Simulation summary

Task: estimate the HSE result for a carbon-for-boron substitution complexed with a carbon-for-boron substitution in h-boron nitride (at the measured lattice, charge +1, spin 1/2, about C2v symmetry, nucleus: B with 3 N at 1.43 to 1.47 Å, 2.51 Å from the atom with the most spin, mean of 2 alike).
Answer: ¹¹B quadrupolar coupling constant C$_Q$ 3.50 MHz, asymmetry parameter η 0.28, Voronoi spin population of the atom 0.019 electrons and site-projected net spin of p character (PAW sphere) 0.009 electrons